Formula; Symmetry; Method; Remark; Result
Bi3PbIn4; I4/mcm; r2SCAN+rVV10; -; theoretical E_g (with SOC) 0.00 eV
RbLaHgTe3; Cmcm; r2SCAN+rVV10; -; "average Bader charge of Rb 0.80 e; average Bader charge of La 1.75 e; average Bader charge of Hg 0.00 e; average Bader charge of Te -0.85 e"
CsRuH2Cl8; C2/m; r2SCAN+rVV10; -; "average Bader charge of Cs 0.89 e; average Bader charge of Ru 1.58 e; average Bader charge of H 0.38 e; average Bader charge of Cl -0.40 e"
InRhTi; P4/mmm; DFT-r2SCAN; -; "11 component of the elastic stiffness tensor in Voigt notation 263 GPa; 12 component of the elastic stiffness tensor in Voigt notation 63.4 GPa; 13 component of the elastic stiffness tensor in Voigt notation 108 GPa; 33 component of the elastic stiffness tensor in Voigt notation 177 GPa; 44 component of the elastic stiffness tensor in Voigt notation 72.7 GPa; 66 component of the elastic stiffness tensor in Voigt notation 62.2 GPa"
Au8Mg3; C2/m; DFT-r2SCAN; -; enthalpy of formation -0.42 eV/atom
Nb2ZrSi2; P4/mbm; DFT-r2SCAN; -; "reflectance at a wavelength of 450 nm 49 %; reflectance at a wavelength of 550 nm 52 %; reflectance at a wavelength of 633 nm 53 %; reflectance at a wavelength of 650 nm 53 %"
CaSr5Ba6; Immm; DFT-r2SCAN; metallic, and in good metals electrons carry most of the heat; "K/G 1.53; v_l 2.56 km/s; speed of sound (transverse waves) 1.51 km/s; v_m 1.68 km/s; Debye characteristic temperature 127 K; κ_L,min 0.20 W/mK"
C12H12B2N4; P2_1/c; r2SCAN+rVV10; -; "electron effective mass m_n* (density of states) 5.2 m₀; conduction-band effective DOS at 300 K 3e+20 cm⁻³; CB1–CB2 separation 0.00 eV; hole effective mass m_p* 15 m₀; m_dh* 17 m₀; effective density of states in the valence band at 300 K 1.7e+21 cm⁻³"
Ba5SrLa2Fe4O15; Cc; r2SCAN+U; -; "mean Ba Bader volume 23.7 Å3; mean Sr Bader volume 15.6 Å3; mean La Bader volume 17.5 Å3; mean Fe Bader volume 9.2 Å3; mean O Bader volume 14.8 Å3"
Ru6V5Sc; Cmmm; DFT-r2SCAN; -; "plasma frequency 3.67 eV; root mean square (RMS) electron velocity on the Fermi surface 3.45 ×10⁵ m/s; electrical resistivity times electron MFP 14.6 ×10⁻¹⁶ Ω m²; minimum plasma frequency 3.41 eV; highest plasma frequency ω_p in any direction 3.99 eV; ρλ product along the best axis 12.0 ×10⁻¹⁶ Ω m²"
In2SrP2; P2_1/m; r2SCAN+rVV10; -; "electron effective mass m_n* (density of states) 0.50 m₀; conduction-band effective DOS at 300 K 8.8e+18 cm⁻³; CB1–CB2 separation 0.26 eV; hole effective mass m_p* 0.69 m₀; m_dh* 0.97 m₀; effective density of states in the valence band at 300 K 2.4e+19 cm⁻³"
Zn3Au3Ag2; Immm; DFT-r2SCAN; -; DOS at the Fermi level (SOC included) 0.28 per eV per atom